PdCuSbS3 (101) (space group P2_12_12_1); r2SCAN+rVV10; E_surf: 0.61 J/m2
Si2BAs (space group I-42d), (110) surface; r2SCAN+rVV10; E_surf: 1.84 J/m2
Mg2NF (001) (space group I4_1/amd); r2SCAN meta-GGA; E_surf: 0.98 J/m2
BiTeSe3 (11-1) (space group P2_1/m); r2SCAN+rVV10 (remark: perhaps lowered by a distortion); E_surf: 0.20 J/m2